Simulation summary

## rutile GeO₂, under uniaxial strain of +1.6% in the [100] direction, other dimensions fixed
GLLB-SC results
hole mass (harmonic mean over directions): 1.908 m_e

## PbTe₂Zn (P4̄m2, no. 115)
LAK results
hole mass (harmonic mean over directions): 0.453 m_e

## ordered ZnS₀.₇₅Se₀.₂₅ (R3m, no. 160)
PBE+SOC results
hole mass (harmonic mean over directions): 0.371 m_e

## demicheleite-(Cl) (BiClS), +1% biaxial strain parallel to (001), zero out-of-plane strain
r2SCAN results
hole mass (harmonic mean over directions): 0.898 m_e